Simulation summary

Formula & Symmetry & System & Theory & Remark & Eb of interstitial P to the vacancy (no ZPE, Eb > 0 for attraction) [eV] & P–vacancy binding energy (relative to interstitial P, positive for attraction, with r2SCAN ZPE correction) [eV] \\
\hline
cubic CoSi2 & Fm-3m, No. 225 & P at a vacancy trap on the Si sublattice, 4 Co and 6 Si around the phosphorus atom & RPBE on rescaled r²SCAN geometries & not checked against measurements & 2.96 & 2.96 \\
cubic CoAl & Pm-3m, No. 221 & P at a vacancy trap on the Co sublattice, 8 Al and 6 Co around the phosphorus atom & PBEsol on rescaled r²SCAN geometries & not checked against measurements; run without spin, though r2SCAN would give the crystal moments; the small cell strains the interstitial, raising its energy & 4.21 & 4.25 \\